Calculations on GeSiO4 in Cmmm (+2% uniaxial strain along [010]) with revPBE yield a calculated min. direct gap of 2.979 eV.
Calculations on Ba2ZrPbO6 in P4/mmm (+2% uniaxial strain along [001], other dimensions held) with DFT (PBEsol) yield a calculated min. direct gap of 0.628 eV.